Calculated properties

Calculations on a Ta substitutional on Hf next to a Ca substitutional on Hf in monoclinic HfO$_2$ (space group P2$_1$/c) (charge -2, spin 1/2, about C1 symmetry, nucleus: O with 1 Ta at 2.04 Å and 2 Hf at 2.06 to 2.12 Å, 2.04 Å from the atom with the most spin) with HSE yield an isotropic ¹⁷O hyperfine coupling a of 3.57 MHz, an axial ¹⁷O hyperfine coupling b (A∥ = a + 2b) of -3.41 MHz, a net spin on the atom (in its Voronoi cell) of 0.038 electrons and a net p spin on the atom (in its PAW sphere) of 0.004 electrons.